[hybrid DFT (HSE06)] YAuCuSi₂, (100) film, about 10 Å thick, with Pd for the outermost Au: density of states within about 0.2 eV of the Fermi energy = 0.249 states/eV per atom
[MS1] CaMgNbN₃ (space group C2): harmonic average of the effective mass of holes over crystal directions = 0.605 m₀
[DFT-LDA] Pb2Sn3HgS6 (space group P1), neutral Hg-on-Pb antisite (site 2 of 2), 36-atom cell, from the pure elements (remark: doubtful: it includes the strain energy of another functional's geometry): formation energy E_f = 0.94 eV
[AM05] MgPd₂Ga (space group P6₃/mmc), Sn(Ga), 1 in 8: density of states within about 0.4 eV of the Fermi energy = 0.396 states/eV per atom
[PET-OMat-S (machine-learned potential)] Cu₄SnSiS₆ (space group Cm): polycrystalline shear modulus in the Voigt-Reuss-Hill approximation = 30.94 GPa, Hill Young's modulus E_H = 81.04 GPa, highest Γ-point phonon frequency of the simulation cell = 489.4 cm-1, enthalpy of mixing ΔH_mix from the Imm2 end members Cu₂SiS₃ and Cu₂SnS₃ = 1.172 meV per atom, ν_VRH = 0.310, v_L (polycrystal) = 5.116 km s⁻¹
[hybrid DFT (HSE06)] Mg₂ZnN₂ (space group I4/mmm): calculated minimum direct band gap = 1.442 eV
[r2SCAN+SOC] CaTaN2 (space group R-3m), (10-10) surface, 4.5 Å film: density of states within about 0.2 eV of the Fermi energy = 0.349 states/eV per atom
[hybrid DFT (HSE06)] Pt5Au (space group P4/mmm), Ga substituting for Pt (site 3 of 3), 1 in 20: density of states within about 0.4 eV of the Fermi energy = 0.831 states/eV per atom